Task: estimate the r2SCAN molecular dynamics result for the recoil ejection of Mo from the surface of initially clean Mo(110) with 1.2 F atoms added per nm² (out-of-plane outward kick to Mo, recoil energy 8.21 eV, surface bonds 10 Mo-Mo and 1 Mo-F, 1.48 Å below the highest atom, 0.84 nm² cell, T 0 K, one MD run).
Answer: E_kin,⊥ of the Mo atom at 137.67 fs 1.03 eV, E_kin,⊥ of the Mo atom at 176.9 fs 0.64 eV and E_kin,⊥ of the Mo atom at 225.93 fs 0.43 eV